Computed values

V2AlC [P63/mmc], interstitial Ti / PBEsol on r²SCAN geometries (remark: not checked against measurements; it pushes an atom of V off its site) / solution energy (against bulk Ti): 3.72 eV
pre-reaction complex of the gas-phase ligand exchange Ta(CH3)2F3 + Al(CH3)3 → Ta(CH3)3F2 + Al(CH3)2F, singlet / PW6B95-D3(BJ)//ωB97X-D3(BJ) (remark: not checked against measurements) / enthalpy at 298 K relative to the separated reactants: -53.6 kJ/mol